| compound | space group | system | functional | remark | result |
|---|---|---|---|---|---|
| migration of the H atom deeper into Ru at its (10-11) surface | - | 1.5 H/nm², most stable surface site → most stable subsurface site within the top 2.15 Å, no tunneling correction | rev-vdW-DF2 + harmonic transition-state theory | this method missed its lab check | log10 of the rate constant in s⁻¹ (200 °C) -4.4; log10 of the rate constant in s⁻¹ (300 °C) -1.4; log10 of the rate constant in s⁻¹ (400 °C) 0.8 |
| amorphous InGaZnO_x (In/Ga/Zn molar ratio 10/1/1) | - | O atom (of a hydroxyl; neighbours In at 2.25 Å (which has 6 O), In at 2.27 Å (6 O), In at 2.28 Å (6 O); H at 0.983 Å; 0.98 Å from the defect) at interstitial H (charge +1; as a hydroxyl; nearest metals In at 2.8 Å, In at 2.9 Å, In at 2.9 Å, In at 3.0 Å and In at 3.0 Å), broadening of 1 eV, energy axis shifted so the ZnO peak matches experiment | r2SCAN with half a core hole | not checked against measurements; a learned potential made the glass; includes a lasting rearrangement of the glass | peak cross-section of the O K-edge absorption (1st of 3 peaks) 0.80 Mb; peak cross-section of the O K-edge absorption (2nd of 3 peaks) 1.19 Mb; peak cross-section of the O K-edge absorption (3rd of 3 peaks) 0.75 Mb |
| amorphous SiO2 with 4.1 OH per nm² | - | band of the symmetric Si-Cl stretch of Cl bonded to Si (one mode per cell) at the reacting site before the step O-H* + O-SiCl3* → (O)2SiCl2* + HCl (earlier: SiCl4 binds at O-H and loses Cl as HCl), 1.5 nm² cell | r2SCAN+rVV10 | not checked against measurements; one small patch, and a learned potential made the glass; less sure, as it couples to atoms that were held | infrared intensity (per cell, field normal to the surface) 15 km/mol |
| rock-salt AlN co-doped with 12.5 at.% Be and 12.5 at.% Ge (cation basis) | - | fully relaxed, single Al36Be6Ge6N48 SQS | r2SCAN+rVV10 | - | effective coordination number of N 5.5; mean bond length of N 1.988 Å |
| In-Ga-O in the amorphous phase (In:Ga at. ratio 2:1) | - | O atom (bonded to 2 In and 1 Ga; 3.89 Å from the defect) at interstitial H (charge -1; as H on metal; nearest metals Ga at 1.7 Å, In at 2.2 Å, In at 2.8 Å, Ga at 2.9 Å and Ga at 3.1 Å) | r2SCAN meta-GGA | not checked against measurements; a learned potential made the glass; the structure isn't a minimum in HSE06; usually not the lowest form at this charge; without the cell's charged background, about 0.2 eV higher per unit of positive charge; with the core hole its sign may differ | initial-state O 1s binding-energy shift (relative to its element's mean in the defect-free film) -0.42 eV; initial-state O 1s binding-energy shift (relative to the same atom without the defect) 0.25 eV |
| cubic In2O3 | - | N at the O position adjacent to Ti at the In position, charge 0, on the In site with 6 O at 2.13 to 2.23 Å, atom: In with 5 O at 2.14 to 2.24 Å and 1 N at 2.24 Å, 2.2 Å from the defect | HSE06 ΔSCF on r2SCAN geometries | such values missed their lab check, which had only other elements | core-level In 3d binding-energy shift (relative to the same site in the perfect crystal) -0.24 eV; core-level In 3d binding-energy shift (relative to the mean over In's sites in the perfect crystal) -0.22 eV |
| bare Pt(111) | - | Si atom (in C6H18N3Si; bonded to 3 N, and to Pt of the surface) of reacted SiH(NMe2)3 (split into C6H18N3Si (on Pt) and H (on Pt)), coverage 0.94 per nm² | RPBE ΔSCF on r2SCAN+rVV10 geometries | not checked against measurements; other products may be lower | core-level Si 2p3/2 binding-energy shift (relative to Si bonded to H and 3 N in gaseous SiH(NMe2)3, after adding the adsorbate-free surface's work function) 0.49 eV |
| an O vacancy with added H near the interface of amorphous HfO2 on amorphous In2O3 | - | 0.6 Å into the amorphous In2O3 from interface 1 | HISS | one site in one model; includes a wider rearrangement of the stack; a lower structure may be missing; the passivant doesn't stay bonded at the defect; its depth differs with its charge; not checked against measurements | binding energy (positive if bound) relative to a free H atom (charge +2 before and after) 1.70 eV; binding energy (positive if bound) relative to a free H atom (Fermi level at the VBM of amorphous In2O3) 6.01 eV; binding energy (positive if bound) relative to a free H atom (Fermi level at mid-gap of amorphous In2O3) 4.53 eV; binding energy (positive if bound) relative to a free H atom (Fermi level at the CBM of amorphous In2O3) 3.05 eV |
| gas-phase ligand exchange via proton transfer InF3 + (CH3)3CNH2 → In((CH3)3CNH)F2 + HF | - | - | collision-limit rate theory on ωB97M-V//ωB97X-D3(BJ) | this method missed its lab check on rates; no saddle was found, and the real rate may be far lower; the pair may be trapped as a complex | log10 of an upper bound on the rate constant in cm³ molecule⁻¹ s⁻¹ (100 °C, high-pressure limit) -12.7; log10 of an upper bound on the rate constant in cm³ molecule⁻¹ s⁻¹ (200 °C, high-pressure limit) -12.2; log10 of an upper bound on the rate constant in cm³ molecule⁻¹ s⁻¹ (300 °C, high-pressure limit) -11.9; log10 of an upper bound on the rate constant in cm³ molecule⁻¹ s⁻¹ (400 °C, high-pressure limit) -11.6 |
| cleavage of the Si–N bond of the silicon nitride cluster model Si(OH)3-NH2 by NH3 in aqueous solution | - | explicit solvation by 3 further H2O, 1 mol dm⁻³ etchant, by an associative mechanism | ωB97M-V/C-PCM//B3LYP-D4 | this method missed its lab check | Gibbs energy of the reactant complex relative to the separated reactants (25 °C) 12.9 kJ/mol; Gibbs energy of the first transition state relative to the separated reactants (Si-N forms, 25 °C) 59.2 kJ/mol; Gibbs energy of the intermediate relative to the separated reactants (adduct, 25 °C) 46.0 kJ/mol; Gibbs energy of the second transition state relative to the separated reactants (Si-N breaks, 25 °C) 58.4 kJ/mol; Gibbs energy of the product complex relative to the separated reactants (25 °C) 4.4 kJ/mol |
| monoclinic ZnGaInO4 | P2/m, #10 | Rh at the Ga position, Ga and Zn ordered in rows, charge 0, spin 1, about Cs symmetry, nucleus: Ga with 5 O at 1.90 to 2.08 Å, 3.07 Å from the atom with the most spin | HSE06 hybrid DFT | the isotropic part lacks core polarization | principal ⁶⁹Ga hyperfine value (smallest in size) -9.10 MHz; principal ⁶⁹Ga hyperfine value (middle in size) -10.4 MHz; principal ⁶⁹Ga hyperfine value (largest in size) -10.6 MHz |
| rutile SnO2 | - | Sb at the Sn position adjacent to a Sn vacancy, charge -2, spin 1/2, about C1 symmetry, nucleus: Sn with 6 O at 2.04 to 2.09 Å, 3.98 Å from the atom with the most spin | r2SCAN on HSE06 geometries | not fully relaxed; the isotropic part lacks core polarization | isotropic ¹¹⁹Sn hyperfine coupling a 31.3 MHz; axial ¹¹⁹Sn hyperfine coupling b (A∥ = a + 2b) -0.39 MHz |
| gas-phase ligand exchange TiCpCl3 + AlCl3 → TiCl4 + AlCpCl2 | - | - | transition-state theory with Eckart tunneling on ωB97M-V//ωB97X-D3(BJ) | not checked against measurements | log10 of the reaction probability per collision (100 °C, high-pressure limit) -19.8; log10 of the reaction probability per collision (200 °C, high-pressure limit) -17.0; log10 of the reaction probability per collision (300 °C, high-pressure limit) -15.2; log10 of the reaction probability per collision (400 °C, high-pressure limit) -13.9 |
| SiH4 adsorbed on Ru/Si-terminated CsCl-type RuSi(110) precovered with 12.3 F per nm² | - | lateral cell area: 0.97 nm² | rev-vdW-DF2 | the surface itself rearranges; the layer rearranges into a lower form than its reference; an adsorbed state may be short-lived; only a state on top of the layer, and a chemisorbed one may have been missed; it may split as it lands; the layer has a lower arrangement that the search missed; may include a further rebuilding of the surface | longest Si-H bond length within the adsorbate 1.50 Å |
| diamond cubic Si | - | Au at a substitutional site adjacent to Se at a substitutional site, net magnetization 1 μB (q = 0), 0 μB (q = -1) | DD-r2SCAN | such values missed their lab check | relaxation energy (charge 0, from the geometry of charge -1) 0.15 eV; Huang Rhys factor (charge 0, from the geometry of charge -1) 9.2; effective phonon energy (charge 0, along the 0/-1 configuration coordinate) 16 meV; relaxation energy (charge -1, from the geometry of charge 0) 0.13 eV; Huang Rhys factor (charge -1, from the geometry of charge 0) 8.4; effective phonon energy (charge -1, along the 0/-1 configuration coordinate) 15 meV |
| thermal ALD of Rh on Rh(100) from Rh(cod)Cp, then H2 | - | doses: 10 Pa for 2 s then 100 Pa for 10 s, with 5 s purges, cod: 1,5-cyclooctadiene | a mean-field microkinetic model on optB88-vdW//rev-vdW-DF2 (worse than guessing on published processes) | this model missed its lab check; the model has no sink for the precursor's carbon, so any that stays limits growth; no growth of Rh; that may be false, as this functional puts deposition too far uphill | net Rh growth per cycle (100 °C) 0.00 atoms/nm²; net Rh growth per cycle (200 °C) 0.00 atoms/nm² |